## CsCl-type RuSi in Pm-3m, +2.4% shear strain between [001] and [110]
DFT (PBEsol) results
strain energy per atom: 1.348 meV/atom
shearing stress: 1.654 GPa